First-principles data

crystal & symmetry & system & functional & remark & result \\
\hline
TiW8 & I4/mmm & (110) surface, 13.4 Å film & DFT (r2SCAN) & - & WF 4.89 eV \\
RhZnF6 & R-3, rhombohedral & bismuth-for-rhodium substitution (Bi_{Rh}), site fraction 1/4 & HISS & doubtful & calculated largest spacing between adjacent energy levels near the Fermi level 2.390 eV \\
Al2Ag2PtRhTi2 & P-4m2, tetragonal & - & HISS+SOC & - & mean density of states in a window of roughly ±0.4 eV centred on E_F 0.428 states/eV per atom \\
Cu2RhBa & R3m, rhombohedral & cesium-for-barium substitution (Cs_{Ba}), site fraction 1/8 & r2SCAN+D3(BJ)-ATM & - & mean density of states in a window of roughly ±0.4 eV centred on E_F 0.514 states/eV per atom \\
Cu4AgCa2As3 & C222, orthorhombic & selenium-for-arsenic substitution (Se_{As}) (4-fold site), site fraction 1/9 & r2SCAN+SOC & doubtful: it includes the strain energy of another functional's geometry & substitution energy E_sub -0.11 eV \\
ordered In0.5Ga0.5Sb & Pm, monoclinic & - & hybrid DFT (HSE06) & - & calculated HOMO-LUMO gap 0.168 eV \\
AcCN2F & P21/m & (010) surface, 6.2 Å film & DFT (r2SCAN) & - & mean NN distance 1.687 Å; z_max − z_min of the slab's atomic positions 5.198 Å; closest atom–atom distance 1.222 Å \\
Sn2Nb2ZrHf & I4mm, tetragonal & - & PET-OMat-S (machine-learned potential) & - & atomic volume 21.3 Å^3/atom \\
AlPtCa & P4/nmm, tetragonal & - & AM05 & doubtful: it includes the strain energy of another functional's geometry & ΔE_f -0.88 eV atom⁻¹ \\
Sn2Ni & Fm-3m, cubic & - & hybrid DFT (HSE06) & doubtful & mean density of states in a window of roughly ±0.4 eV centred on E_F 0.279 states/eV per atom \\
Cu8AgSe6 & R-3, rhombohedral & neutral copper self-interstitial (Cu_{i}), 30-site supercell, all Δμ = 0 relative to the elemental phases & DFT (LDA) & doubtful: it includes the strain energy of another functional's geometry & energy of formation 0.24 eV \\
CdZn3Ba4O4S4 & Cm, monoclinic & - & DFT (r2SCAN) & doubtful: it includes the strain energy of another functional's geometry & formation energy referenced to the P63mc phases of BaCdOS and BaZnOS 1.586 meV/atom \\
Ti2CrRh & P4/mmm & (110) surface, 10.6 Å film & DFT (r2SCAN) & - & mean density of states in a window of roughly ±0.2 eV centred on E_F 0.672 states/eV per atom; spin polarisation of the electronic states near the Fermi level -54.89 %; maximum local spin moment 3.233 Bohr magnetons \\
ZnPd4Pt4(110) slab & I4/mmm, tetragonal & 11.6 Å thin film & DFT-PBEsol & - & calculated bandgap energy 0.00 eV \\
hexagonal Pd2Ge & P-62m & Ag substituting for Pd (11-fold site), 16.7% Ag & r2SCAN+rVV10 & - & mean density of states in a window of roughly ±0.4 eV centred on E_F 0.197 states/eV per atom \\
Hg7SeTe6 & Cm, monoclinic & neutral mercury on the tellurium site (Hg_{Te}) (site 4 of 6), 42-site supercell, all Δμ = 0 relative to the elemental phases & vdW-DF3-opt2 & doubtful: it includes the strain energy of another functional's geometry & energy of formation 1.32 eV \\
SnZnMg & Cmc21, orthorhombic & gallium-for-zinc substitution (Ga_{Zn}), site fraction 1/8 & r2SCAN+rVV10 & - & mean density of states in a window of roughly ±0.4 eV centred on E_F 0.260 states/eV per atom \\
BaCuBi & P63/mmc & - & hybrid DFT (HSE06) & - & calculated largest spacing between adjacent energy levels near the Fermi level 0.284 eV; calculated HOMO-LUMO gap 0.284 eV \\
Pd5Ag2Bi & C2/m & neutral Ag vacancy, 32-atom cell, from the pure elements & hybrid DFT (HSE06) & doubtful: it includes the strain energy of another functional's geometry & energy of formation 1.42 eV \\
Al3Sc3N2O6 & C2/m, monoclinic & yttrium-for-scandium substitution (Y_{Sc}) (4-fold site), site fraction 1/6 & DFT (r2SCAN) & - & a 10.33 Å; length of lattice vector b 5.969 Å; c lattice constant 6.053 Å; mean dopant–neighbour distance over the 4 closest atoms 2.125 Å; relative change in mean atomic volume 2.163 % \\
NbTa3TiC5 & Cm, monoclinic & neutral missing tantalum atom (V_{Ta}) (site 3 of 3), 30-site supercell, all Δμ = 0 relative to the elemental phases & hybrid DFT (HSE06) & doubtful: it includes the strain energy of another functional's geometry & energy of formation 5.22 eV \\
GaNi2Sc3(101) slab & P4/mmm, tetragonal & 12.0 Å thin film & optB86b-vdW & - & calculated bandgap energy 0.00 eV \\
TiNb4C4 & I4/m & - & DFT-PBEsol & - & minimum optical phonon frequency ω_min at the Γ point (imaginary modes negative) 208.9 cm^-1 \\
La6GeTe3S2 & C2/m & I substituting for Te (site 2 of 2), 1 in 9 & hybrid DFT (HSE06) & - & mean density of states in a window of roughly ±0.4 eV centred on E_F 0.357 states/eV per atom \\
Co2RhHf3(110) slab & P4/mmm, tetragonal & 8.9 Å thin film & DFT (r2SCAN) & - & calculated bandgap energy 0.00 eV \\
CrSCl & Pmmn & sheet, 2 layers & rVV10 & - & calculated bandgap energy 0.51 eV \\
Nb5Ru3 & P4/mmm & (110) surface, 6.7 Å film & DFT (r2SCAN) & - & calculated bandgap energy 0.00 eV \\
GaAg3Te4 & I-42m, tetragonal & - & DFT (r2SCAN) & - & mean density of states in a window of roughly ±0.4 eV centred on E_F 0.577 states/eV per atom \\
Al3Mn4 & - & (001) surface slab, ~10 Å slab cut parallel to {100} of the cubic parent structure, with Ga occupying the outermost Al sites & DFT (LDA) & - & mean density of states in a window of roughly ±0.2 eV centred on E_F 1.198 states/eV per atom; maximum local spin moment 0.000 Bohr magnetons \\
Li3SmBi2 & P-3m1 & - & DFT-PBEsol & - & spin polarisation of the electronic states near the Fermi level 86.35 %; maximum local spin moment 5.571 Bohr magnetons \\
Ga2AlIn3Sb6 & P31m, trigonal & - & MACE-MPA-0 (machine-learned potential) & - & polycrystalline longitudinal elastic wave velocity v_l 3.739 km/s; aggregate shear-wave velocity V_S 2.025 km/s; elastic Debye temperature θ_D 209.9 K \\
Pb2GaLiO6 & P-31m, trigonal & - & DFT-PBEsol & - & calculated bandgap energy 0.00 eV \\